{"compound": "orthorhombic thorium diselenide (ThSe2)", "space_group": "Pnma", "method": "AMSET without the carriers' screening of phonons (r2SCAN's bands fitted to HSE06's, with spin-orbit coupling)", "mobility of holes at 600 K by AMSET [cm²/(V s)]": 12, "peak power factor with holes at 600 K by AMSET [μW/(cm K²)]": 10.4, "Seebeck coefficient with 10¹⁹ holes per cm³ at 600 K by AMSET [μV/K]": 363, "peak figure of merit with holes at 600 K for an assumed lattice": 0.36, "mobility of holes at 600 K by AMSET along the second-best axis [cm²/(V s)]": 12, "rate at which polar phonons scatter holes in the pure crystal at 600 K [per ps]": 231.6}
{"compound": "Na2PdO2", "space_group": "Immm", "method": "AMSET without the carriers' screening of phonons (r2SCAN's bands fitted to HSE06's, with spin-orbit coupling)", "mobility of holes at 600 K by AMSET [cm²/(V s)]": 1, "peak power factor with holes at 600 K by AMSET [μW/(cm K²)]": 5.6, "Seebeck coefficient with 10¹⁹ holes per cm³ at 600 K by AMSET [μV/K]": 606, "peak figure of merit with holes at 600 K for an assumed lattice": 0.30, "mobility of holes at 600 K by AMSET along the second-best axis [cm²/(V s)]": 0.0, "rate at which polar phonons scatter holes in the pure crystal at 600 K [per ps]": 625.4}
{"compound": "orthorhombic Ba3TaAs3O", "space_group": "Pnma", "method": "AMSET without the carriers' screening of phonons (r2SCAN's bands fitted to HSE06's, with spin-orbit coupling)", "mobility of holes at 600 K by AMSET [cm²/(V s)]": 5, "peak power factor with holes at 600 K by AMSET [μW/(cm K²)]": 2.2, "Seebeck coefficient with 10¹⁹ holes per cm³ at 600 K by AMSET [μV/K]": 373, "peak figure of merit with holes at 600 K for an assumed lattice": 0.12, "mobility of holes at 600 K by AMSET along the second-best axis [cm²/(V s)]": 5, "rate at which polar phonons scatter holes in the pure crystal at 600 K [per ps]": 360.6}
{"compound": "tetragonal Ga2GeSe", "space_group": "I-42d", "method": "AMSET without the carriers' screening of phonons (r2SCAN's bands fitted to HSE06's, with spin-orbit coupling)", "mobility of holes at 600 K by AMSET [cm²/(V s)]": 40, "peak power factor with holes at 600 K by AMSET [μW/(cm K²)]": 45.2, "Seebeck coefficient with 10¹⁹ holes per cm³ at 600 K by AMSET [μV/K]": 445, "peak figure of merit with holes at 600 K for an assumed lattice": 1.14, "mobility of holes at 600 K by AMSET along the second-best axis [cm²/(V s)]": 40, "rate at which polar phonons scatter holes in the pure crystal at 600 K [per ps]": 60.6}
{"compound": "Sr4SeS3", "space_group": "C2/m", "method": "AMSET without the carriers' screening of phonons (r2SCAN's bands fitted to HSE06's, with spin-orbit coupling)", "mobility of holes at 600 K by AMSET [cm²/(V s)]": 4, "peak power factor with holes at 600 K by AMSET [μW/(cm K²)]": 3.2, "Seebeck coefficient with 10¹⁹ holes per cm³ at 600 K by AMSET [μV/K]": 410, "peak figure of merit with holes at 600 K for an assumed lattice": 0.16, "mobility of holes at 600 K by AMSET along the second-best axis [cm²/(V s)]": 3, "rate at which polar phonons scatter holes in the pure crystal at 600 K [per ps]": 451.4}
{"compound": "monoclinic Mg3TeSe2", "space_group": "Cc", "method": "AMSET without the carriers' screening of phonons (r2SCAN's bands fitted to HSE06's, with spin-orbit coupling)", "mobility of holes at 600 K by AMSET [cm²/(V s)]": 2, "peak power factor with holes at 600 K by AMSET [μW/(cm K²)]": 3.5, "Seebeck coefficient with 10¹⁹ holes per cm³ at 600 K by AMSET [μV/K]": 484, "peak figure of merit with holes at 600 K for an assumed lattice": 0.18, "mobility of holes at 600 K by AMSET along the second-best axis [cm²/(V s)]": 1, "rate at which polar phonons scatter holes in the pure crystal at 600 K [per ps]": 355.8}
{"compound": "NaZn2InTe4", "space_group": "I-42m", "method": "AMSET without the carriers' screening of phonons (r2SCAN's bands fitted to HSE06's, with spin-orbit coupling)", "mobility of holes at 600 K by AMSET [cm²/(V s)]": 15, "peak power factor with holes at 600 K by AMSET [μW/(cm K²)]": 9.7, "Seebeck coefficient with 10¹⁹ holes per cm³ at 600 K by AMSET [μV/K]": 402, "peak figure of merit with holes at 600 K for an assumed lattice": 0.44, "mobility of holes at 600 K by AMSET along the second-best axis [cm²/(V s)]": 14, "rate at which polar phonons scatter holes in the pure crystal at 600 K [per ps]": 142.1}
{"compound": "rhombohedral CaBi2Te4 (calcium bismuth telluride)", "space_group": "R-3m", "method": "AMSET without the carriers' screening of phonons (r2SCAN's bands fitted to HSE06's, with spin-orbit coupling)", "mobility of holes at 600 K by AMSET [cm²/(V s)]": 39, "peak power factor with holes at 600 K by AMSET [μW/(cm K²)]": 3.0, "Seebeck coefficient with 10¹⁹ holes per cm³ at 600 K by AMSET [μV/K]": 104, "peak figure of merit with holes at 600 K for an assumed lattice": 0.14, "mobility of holes at 600 K by AMSET along the second-best axis [cm²/(V s)]": 54, "rate at which polar phonons scatter holes in the pure crystal at 600 K [per ps]": 139.9}
{"compound": "Zn2TeS", "space_group": "Cm", "method": "AMSET without the carriers' screening of phonons (r2SCAN's bands fitted to HSE06's, with spin-orbit coupling)", "mobility of holes at 600 K by AMSET [cm²/(V s)]": 22, "peak power factor with holes at 600 K by AMSET [μW/(cm K²)]": 11.3, "Seebeck coefficient with 10¹⁹ holes per cm³ at 600 K by AMSET [μV/K]": 387, "peak figure of merit with holes at 600 K for an assumed lattice": 0.49, "mobility of holes at 600 K by AMSET along the second-best axis [cm²/(V s)]": 8, "rate at which polar phonons scatter holes in the pure crystal at 600 K [per ps]": 143.7}
{"compound": "tetragonal Li2ZnGeTe4", "space_group": "I-4", "method": "AMSET without the carriers' screening of phonons (r2SCAN's bands fitted to HSE06's, with spin-orbit coupling)", "mobility of holes at 600 K by AMSET [cm²/(V s)]": 29, "peak power factor with holes at 600 K by AMSET [μW/(cm K²)]": 12.6, "Seebeck coefficient with 10¹⁹ holes per cm³ at 600 K by AMSET [μV/K]": 353, "peak figure of merit with holes at 600 K for an assumed lattice": 0.46, "mobility of holes at 600 K by AMSET along the second-best axis [cm²/(V s)]": 27, "rate at which polar phonons scatter holes in the pure crystal at 600 K [per ps]": 97.5}
{"compound": "orthorhombic potassium tetrabromoindate (KInBr4)", "space_group": "Pnna", "method": "AMSET without the carriers' screening of phonons (r2SCAN's bands fitted to HSE06's, with spin-orbit coupling)", "mobility of holes at 600 K by AMSET [cm²/(V s)]": 0.0, "peak power factor with holes at 600 K by AMSET [μW/(cm K²)]": 0.3, "Seebeck coefficient with 10¹⁹ holes per cm³ at 600 K by AMSET [μV/K]": 468, "peak figure of merit with holes at 600 K for an assumed lattice": 0.02, "mobility of holes at 600 K by AMSET along the second-best axis [cm²/(V s)]": 0.0, "rate at which polar phonons scatter holes in the pure crystal at 600 K [per ps]": 1460.7}
{"compound": "monoclinic Li2SnS3 (lithium tin sulfide)", "space_group": "Cc", "method": "AMSET without the carriers' screening of phonons (r2SCAN's bands fitted to HSE06's, with spin-orbit coupling)", "mobility of holes at 600 K by AMSET [cm²/(V s)]": 3, "peak power factor with holes at 600 K by AMSET [μW/(cm K²)]": 2.1, "Seebeck coefficient with 10¹⁹ holes per cm³ at 600 K by AMSET [μV/K]": 427, "peak figure of merit with holes at 600 K for an assumed lattice": 0.12, "mobility of holes at 600 K by AMSET along the second-best axis [cm²/(V s)]": 1, "rate at which polar phonons scatter holes in the pure crystal at 600 K [per ps]": 391.1}